shorted Hf0.5Zr0.5O2 FeCAP (Pca21 phase, (001) orientation) with RuAl(110) on both sides, 8 cation planes thick, ordered alloy, CsCl-type RuAl strained to fit the film, abrupt single-domain model, polarization counted from cubic fluorite, with 1/2 O removed and 1/2 F added for each outermost cation at its top interface, polarized away from the top interface, planes counted from the interface that the polarization points away from by r2SCAN+rVV10 (remark: not checked against measurements) => PDOS of cation plane 7 at the Fermi level 0.0054 per eV per cation, PDOS of cation plane 8 at the Fermi level 0.10 per eV per cation
hydroxylated (0001) surface of α-Al2O3 with a bridging OH density of 15.3 nm⁻², intact adsorbed 3-hexyne, 0.73 nm⁻² coverage by r2SCAN on r2SCAN+rVV10 geometries => adsorbate-induced VL shift vs. the surface before adsorption 0.04 eV
reaction NH2* + O* → NH* + OH* on Si/Ti-terminated C54-TiSi2(131) (axes a < b < c) by harmonic transition-state theory on r2SCAN+rVV10//rev-vdW-DF2 (remark: the same calculation in rev-vdW-DF2 missed its lab check on barriers; a much lower path may exist) => base-10 logarithm of the per-site forward rate constant in s⁻¹ at 200 °C and unit coverages -2.5, base-10 logarithm of the per-site forward rate constant in s⁻¹ at 300 °C and unit coverages 0.2, base-10 logarithm of the per-site forward rate constant in s⁻¹ at 400 °C and unit coverages 2.2, log10 k_b (s⁻¹ per site, unit coverages) at 300 °C 0.8
Co substituting for Sc at the coincidence interface of Al3Sc(111) with Ru(0001), one solute atom per 0.87 nm², matched at 3:13 surface cells, rotated by 16.1°, Ru strained by 2.7% and 2.7% by RPBE (remark: not checked against measurements; an idealized interface, with no sites tried inside the Ru) => energy of the solute at its most stable segregation site minus that on a substitutional site in bulk Al3Sc -1.27 eV